Computed values

r²SCAN predicts that a Ga atom (bonded to 4 O; to 5 O without the defect; 2.16 Å from the defect) at an O vacancy (charge +2; the missing O was bonded to 3 Ga; nearest metals Ga at 2.0 Å, Ga at 2.2 Å, Ga at 2.3 Å, Ga at 3.2 Å and Ga at 3.9 Å) in amorphous In-Ga oxide (In:Ga = 1:5) (remark: not checked against measurements; a learned potential made the glass; without the cell's charged background, about 0.2 eV higher per unit of positive charge; with the core hole its sign may differ) has an initial-state Ga 1s core-level shift (CLS) from the mean Ga binding energy in the defect-free film of 0.31 eV and a Ga 1s binding energy shift without final-state effects, relative to the same atom in the absence of the defect of 0.50 eV.
r²SCAN gives a Ga atom (neighbours O at 1.80, 1.85 and 1.88 Å; H at 1.58 Å; nearest metal In at 2.99 Å; 1.58 Å from the defect) at an O vacancy holding one H (charge -1; as H on metal; the missing O was bonded to 1 In and 2 Ga; nearest metals Ga at 1.8 Å, In at 2.0 Å, Ga at 2.7 Å, Ga at 3.0 Å and Ga at 3.5 Å) in amorphous In-Ga oxide (In:Ga = 3:1) (remark: not checked against measurements; a learned potential made the glass; it may ionize in a larger cell; metals trap two of the electrons, and in HSE06 such forms are almost never as stable as charge +1; without the cell's charged background, about 0.2 eV higher per unit of positive charge; with the core hole its sign may differ) an initial-state Ga 1s core-level shift (CLS) from the mean Ga binding energy in the defect-free film of -0.02 eV and a Ga 1s binding energy shift without final-state effects, relative to the same atom in the absence of the defect of 0.35 eV.
r²SCAN predicts that a Ga atom (bonded to 5 O; 3.85 Å from the defect) at interstitial H (charge -1; as H on metal; nearest metals Ga at 1.7 Å, Zn at 1.7 Å, Ga at 2.5 Å, Zn at 2.7 Å and Ga at 3.0 Å) in amorphous InGaZnO_x (In/Ga/Zn molar ratio 1/2/1) (remark: not checked against measurements; a learned potential made the glass; usually not the lowest form at this charge; includes a lasting rearrangement of the glass; without the cell's charged background, about 0.2 eV higher per unit of positive charge; with the core hole its sign may differ) has an initial-state Ga 1s core-level shift (CLS) from the mean Ga binding energy in the defect-free film of 0.07 eV and a Ga 1s binding energy shift without final-state effects, relative to the same atom in the absence of the defect of 0.02 eV.
r²SCAN predicts that a Ga atom (bonded to 4 O; to 5 O without the defect; 3.97 Å from the defect) at interstitial H (charge -1; as H on metal; nearest metals Ga at 1.7 Å, In at 1.9 Å, Zn at 2.7 Å, In at 3.1 Å and Zn at 3.2 Å) in amorphous InGaZnO_x (In/Ga/Zn molar ratio 1/1/2) (remark: not checked against measurements; a learned potential made the glass; usually not the lowest form at this charge; without the cell's charged background, about 0.2 eV higher per unit of positive charge; with the core hole its sign may differ) has an initial-state Ga 1s core-level shift (CLS) from the mean Ga binding energy in the defect-free film of 0.35 eV and a Ga 1s binding energy shift without final-state effects, relative to the same atom in the absence of the defect of 0.23 eV.
r²SCAN predicts that a Ga atom (bonded to 4 O; 3.71 Å from the defect) at interstitial H (charge -1; as H on metal; nearest metals In at 1.7 Å, Ga at 2.5 Å, Ga at 2.6 Å, Ga at 3.3 Å and Ga at 3.3 Å) in amorphous InGaZnO_x (In/Ga/Zn molar ratio 2/2/1) (remark: not checked against measurements; a learned potential made the glass; the structure isn't a minimum in HSE06; usually not the lowest form at this charge; without the cell's charged background, about 0.2 eV higher per unit of positive charge; with the core hole its sign may differ) has an initial-state Ga 1s core-level shift (CLS) from the mean Ga binding energy in the defect-free film of -0.10 eV and a Ga 1s binding energy shift without final-state effects, relative to the same atom in the absence of the defect of -0.10 eV.
r²SCAN predicts that a Ga atom (bonded to 5 O; to 6 O without the defect; 2.23 Å from the defect) at an O vacancy holding two H (charge +2; as one H on metal and a hydroxyl; the missing O was bonded to 4 Ga; nearest metals Ga at 1.8 Å, Ga at 2.1 Å, Ga at 2.2 Å, Ga at 2.4 Å and Ga at 3.3 Å) in amorphous Ga2O3 (remark: not checked against measurements; a learned potential made the glass; without the cell's charged background, about 0.2 eV higher per unit of positive charge; with the core hole its sign may differ) has an initial-state Ga 1s core-level shift (CLS) from the mean Ga binding energy in the defect-free film of 0.10 eV and a Ga 1s binding energy shift without final-state effects, relative to the same atom in the absence of the defect of 0.61 eV.
r²SCAN predicts that a Ga atom (bonded to 4 O; 3.94 Å from the defect) at interstitial H (charge -1; as a hydroxyl; nearest metals In at 2.6 Å, In at 2.7 Å, Ga at 2.8 Å, In at 2.8 Å and In at 3.0 Å) in a-InGaZnO4 cooled at a rate of 270 × 10¹² K/s (remark: not checked against measurements; a learned potential made the glass; metals trap two of the electrons, and in HSE06 such forms are almost never as stable as charge +1; includes a lasting rearrangement of the glass; without the cell's charged background, about 0.2 eV higher per unit of positive charge; with the core hole its sign may differ) has an initial-state Ga 1s core-level shift (CLS) from the mean Ga binding energy in the defect-free film of 0.16 eV and a Ga 1s binding energy shift without final-state effects, relative to the same atom in the absence of the defect of -0.35 eV.
r²SCAN predicts that a Ga atom (bonded to 4 O; 3.59 Å from the defect) at an O vacancy holding one H (charge +1; as H on metal; the missing O was bonded to 1 Ga and 3 Zn; nearest metals Zn at 1.7 Å, Zn at 1.9 Å, Zn at 2.2 Å, Ga at 2.9 Å and Zn at 2.9 Å) in amorphous In-Ga-Zn oxide (In:Ga:Zn = 1:3:6) (remark: not checked against measurements; a learned potential made the glass; without the cell's charged background, about 0.2 eV higher per unit of positive charge; with the core hole its sign may differ) has an initial-state Ga 1s core-level shift (CLS) from the mean Ga binding energy in the defect-free film of -0.23 eV and a Ga 1s binding energy shift without final-state effects, relative to the same atom in the absence of the defect of 0.07 eV.
r²SCAN gives a Ga atom (bonded to 5 O; to 4 O without the defect; 3.53 Å from the defect) at interstitial H (charge -1; as H on metal; nearest metals In at 1.8 Å, Zn at 2.2 Å, Zn at 2.9 Å, Zn at 2.9 Å and Ga at 3.1 Å) in amorphous InGaZnO_x (In/Ga/Zn molar ratio 1/3/2) (remark: not checked against measurements; a learned potential made the glass; usually not the lowest form at this charge; includes a lasting rearrangement of the glass; without the cell's charged background, about 0.2 eV higher per unit of positive charge; with the core hole its sign may differ) an initial-state Ga 1s core-level shift (CLS) from the mean Ga binding energy in the defect-free film of -0.14 eV and a Ga 1s binding energy shift without final-state effects, relative to the same atom in the absence of the defect of -0.02 eV.
r²SCAN gives a Ga atom (bonded to 4 O; to 5 O without the defect; 3.24 Å from the defect) at interstitial H (charge -1; as H on metal; nearest metals In at 1.8 Å, Zn at 1.9 Å, Zn at 1.9 Å, Zn at 2.3 Å and Ga at 3.2 Å) in amorphous In-Ga-Zn oxide (In:Ga:Zn = 2:1:1) (remark: not checked against measurements; a learned potential made the glass; usually not the lowest form at this charge; without the cell's charged background, about 0.2 eV higher per unit of positive charge; with the core hole its sign may differ) an initial-state Ga 1s core-level shift (CLS) from the mean Ga binding energy in the defect-free film of -0.22 eV and a Ga 1s binding energy shift without final-state effects, relative to the same atom in the absence of the defect of 0.17 eV.
r²SCAN predicts that a Ga atom (bonded to 4 O and 1 H; to 5 O without the defect; 1.90 Å from the defect) at an O vacancy holding one H (charge -1; as H on metal; the missing O was bonded to 3 Ga; nearest metals Ga at 1.8 Å, Ga at 2.0 Å, Ga at 2.3 Å, In at 2.8 Å and Ga at 2.9 Å) in amorphous InGaZnO_x (In/Ga/Zn molar ratio 1/4/1) (remark: not checked against measurements; a learned potential made the glass; metals trap two of the electrons, and in HSE06 such forms are almost never as stable as charge +1; includes a lasting rearrangement of the glass; without the cell's charged background, about 0.2 eV higher per unit of positive charge; with the core hole its sign may differ) has an initial-state Ga 1s core-level shift (CLS) from the mean Ga binding energy in the defect-free film of 0.71 eV and a Ga 1s binding energy shift without final-state effects, relative to the same atom in the absence of the defect of 0.47 eV.
r²SCAN predicts that a Ga atom (with a share of the trapped electrons; neighbours O at 1.92, 1.92 and 1.93 Å; H at 2.15 Å; nearest metal Ga at 2.44 Å; 1.54 Å from the defect) at an O vacancy holding one H (charge -1; as H on metal; the missing O was bonded to 3 Ga; nearest metals Ga at 1.5 Å, Ga at 1.7 Å, Ga at 1.9 Å, Ga at 3.3 Å and Ga at 3.5 Å) in amorphous gallium-zinc oxide (5:1 Ga:Zn) (remark: not checked against measurements; a learned potential made the glass; metals trap two of the electrons, and in HSE06 such forms are almost never as stable as charge +1; without the cell's charged background, about 0.2 eV higher per unit of positive charge; with the core hole its sign may differ) has an initial-state Ga 1s core-level shift (CLS) from the mean Ga binding energy in the defect-free film of -0.04 eV and a Ga 1s binding energy shift without final-state effects, relative to the same atom in the absence of the defect of -0.03 eV.
r²SCAN predicts that a Ga atom (neighbours O at 1.85, 1.86, 1.93 and 2.24 Å; H at 1.69 Å; nearest metal In at 3.08 Å; 1.69 Å from the defect) at an O vacancy holding one H (charge +1; as H on metal; the missing O was bonded to 2 In and 2 Ga; nearest metals Ga at 1.8 Å, Ga at 2.0 Å, In at 2.3 Å, In at 2.4 Å and Ga at 3.4 Å) in amorphous InGaZnO_x (In/Ga/Zn molar ratio 4/1/1) (remark: not checked against measurements; a learned potential made the glass; without the cell's charged background, about 0.2 eV higher per unit of positive charge; with the core hole its sign may differ) has an initial-state Ga 1s core-level shift (CLS) from the mean Ga binding energy in the defect-free film of 0.73 eV and a Ga 1s binding energy shift without final-state effects, relative to the same atom in the absence of the defect of 0.48 eV.
r²SCAN predicts that a Ga atom (bonded to 5 O; 2.08 Å from the defect) at an O vacancy holding one H (charge +1; as H on metal; the missing O was bonded to 1 In and 3 Ga; nearest metals Ga at 2.1 Å, Ga at 2.1 Å, In at 2.2 Å, Ga at 2.4 Å and Ga at 3.2 Å) in amorphous In-Ga oxide (In:Ga = 1:2) (remark: not checked against measurements; a learned potential made the glass; without the cell's charged background, about 0.2 eV higher per unit of positive charge; with the core hole its sign may differ) has an initial-state Ga 1s core-level shift (CLS) from the mean Ga binding energy in the defect-free film of 0.50 eV and a Ga 1s binding energy shift without final-state effects, relative to the same atom in the absence of the defect of 0.22 eV.
r²SCAN gives a Ga atom (bonded to 4 O; 3.00 Å from the defect) at interstitial H (charge +1; as a hydroxyl; nearest metals Zn at 2.4 Å, Zn at 2.6 Å, Zn at 2.6 Å, Zn at 3.0 Å and Ga at 3.0 Å) in amorphous gallium-zinc oxide (1:5 Ga:Zn) (remark: not checked against measurements; a learned potential made the glass; without the cell's charged background, about 0.2 eV higher per unit of positive charge; with the core hole its sign may differ) an initial-state Ga 1s core-level shift (CLS) from the mean Ga binding energy in the defect-free film of 0.35 eV and a Ga 1s binding energy shift without final-state effects, relative to the same atom in the absence of the defect of 0.10 eV.
r²SCAN predicts that a Ga atom (bonded to 4 O; 2.88 Å from the defect) at an O vacancy holding two H (charge +2; as one H on metal and a hydroxyl; the missing O was bonded to 2 In and 1 Zn; nearest metals In at 2.0 Å, In at 2.1 Å, Zn at 2.3 Å, In at 3.2 Å and Zn at 3.3 Å) in amorphous InGaZnO_x (In/Ga/Zn molar ratio 5/1/3) (remark: not checked against measurements; a learned potential made the glass; without the cell's charged background, about 0.2 eV higher per unit of positive charge; with the core hole its sign may differ) has an initial-state Ga 1s core-level shift (CLS) from the mean Ga binding energy in the defect-free film of -0.24 eV and a Ga 1s binding energy shift without final-state effects, relative to the same atom in the absence of the defect of 0.18 eV.
r²SCAN predicts that a Ga atom (bonded to 3 O and 1 H; to 4 O without the defect; 1.64 Å from the defect) at an O vacancy holding two H (charge +2; as one H on metal and a hydroxyl; the missing O was bonded to 2 Ga and 1 Zn; nearest metals Ga at 1.7 Å, Ga at 2.1 Å, Zn at 2.2 Å, Zn at 3.3 Å and Zn at 3.5 Å) in amorphous gallium-zinc oxide (1:1 Ga:Zn) (remark: not checked against measurements; a learned potential made the glass; without the cell's charged background, about 0.2 eV higher per unit of positive charge; with the core hole its sign may differ) has an initial-state Ga 1s core-level shift (CLS) from the mean Ga binding energy in the defect-free film of 0.53 eV and a Ga 1s binding energy shift without final-state effects, relative to the same atom in the absence of the defect of 0.60 eV.
r²SCAN predicts that a Ga atom (bonded to 5 O; 2.71 Å from the defect) at an O vacancy holding two H (charge 0; as two H on metals; the missing O was bonded to 2 In and 1 Zn; nearest metals In at 2.0 Å, Zn at 2.3 Å, In at 2.4 Å, Ga at 2.8 Å and Ga at 3.4 Å) in amorphous InGaZnO_x (In/Ga/Zn molar ratio 3/2/1) (remark: not checked against measurements; a learned potential made the glass; with the core hole its sign may differ) has an initial-state Ga 1s core-level shift (CLS) from the mean Ga binding energy in the defect-free film of -0.09 eV and a Ga 1s binding energy shift without final-state effects, relative to the same atom in the absence of the defect of 0.06 eV.
r²SCAN predicts that a Ga atom (bonded to 4 O; 3.62 Å from the defect) at an O vacancy (charge 0; the missing O was bonded to 1 In and 3 Zn; nearest metals Zn at 1.5 Å, Zn at 1.6 Å, In at 2.0 Å, Zn at 3.1 Å and Ga at 3.6 Å) in amorphous InGaZnO_x (In/Ga/Zn molar ratio 2/1/2) (remark: not checked against measurements; a learned potential made the glass; with the core hole its sign may differ) has an initial-state Ga 1s core-level shift (CLS) from the mean Ga binding energy in the defect-free film of -0.07 eV and a Ga 1s binding energy shift without final-state effects, relative to the same atom in the absence of the defect of -0.07 eV.
r²SCAN gives a Ga atom (bonded to 4 O; 3.44 Å from the defect) at interstitial H (charge -1; as H on metal; nearest metals In at 1.9 Å, In at 2.3 Å, In at 2.9 Å, Ga at 3.1 Å and Ga at 3.4 Å) in amorphous In-Ga-Zn oxide (In:Ga:Zn = 10:1:1) (remark: not checked against measurements; a learned potential made the glass; usually not the lowest form at this charge; without the cell's charged background, about 0.2 eV higher per unit of positive charge; with the core hole its sign may differ) an initial-state Ga 1s core-level shift (CLS) from the mean Ga binding energy in the defect-free film of 0.35 eV and a Ga 1s binding energy shift without final-state effects, relative to the same atom in the absence of the defect of 0.04 eV.
r²SCAN predicts that a Ga atom (bonded to 5 O; 2.59 Å from the defect) at an O vacancy (charge +2; the missing O was bonded to 1 In and 2 Ga; nearest metals Ga at 2.1 Å, In at 2.4 Å, Ga at 2.6 Å, In at 3.3 Å and In at 3.3 Å) in amorphous indium-gallium oxide (2:1 In:Ga) (remark: not checked against measurements; a learned potential made the glass; without the cell's charged background, about 0.2 eV higher per unit of positive charge; with the core hole its sign may differ) has an initial-state Ga 1s core-level shift (CLS) from the mean Ga binding energy in the defect-free film of 0.11 eV and a Ga 1s binding energy shift without final-state effects, relative to the same atom in the absence of the defect of 0.06 eV.
r²SCAN gives a Ga atom (bonded to 5 O; 3.86 Å from the defect) at interstitial H (charge -1; as H on metal; nearest metals In at 1.8 Å, Ga at 2.3 Å, Ga at 2.7 Å, Zn at 2.8 Å and Zn at 3.0 Å) in amorphous InGaZnO_x (In/Ga/Zn molar ratio 4/2/3) (remark: not checked against measurements; a learned potential made the glass; usually not the lowest form at this charge; without the cell's charged background, about 0.2 eV higher per unit of positive charge; with the core hole its sign may differ) an initial-state Ga 1s core-level shift (CLS) from the mean Ga binding energy in the defect-free film of 0.17 eV and a Ga 1s binding energy shift without final-state effects, relative to the same atom in the absence of the defect of 0.04 eV.
r²SCAN predicts that a Ga atom (bonded to 4 O; 3.60 Å from the defect) at an O vacancy holding one H (charge +1; as H on metal; the missing O was bonded to 2 In and 1 Ga; nearest metals Ga at 1.7 Å, In at 2.1 Å, In at 2.8 Å, Ga at 3.1 Å and Ga at 3.2 Å) in amorphous indium-gallium oxide (1:1 In:Ga) (remark: not checked against measurements; a learned potential made the glass; without the cell's charged background, about 0.2 eV higher per unit of positive charge; with the core hole its sign may differ) has an initial-state Ga 1s core-level shift (CLS) from the mean Ga binding energy in the defect-free film of -0.01 eV and a Ga 1s binding energy shift without final-state effects, relative to the same atom in the absence of the defect of 0.03 eV.